First-principles data

PET-OMat-S (machine-learned potential) gives the (11-20) facet of trigonal Hf$_3$ZrBi$_2$As$_2$ (space group P3m1, #156) (7.8 Å thick) a surface formation energy of 1.2 J/m2.
hybrid DFT (HSE06) gives $\mathrm{Se_{Br}}$ in hexagonal NaIBr$_2$ (space group P6$_3$/mmc, #194) (sublattice concentration 1/16) a calculated largest energy gap near the Fermi level of 1.578 eV, a calculated gap between the highest occupied and lowest unoccupied levels of 0.000 eV, a cell spin magnetic moment of 1 μB and a highest spin moment of any atom of 0.331 μB.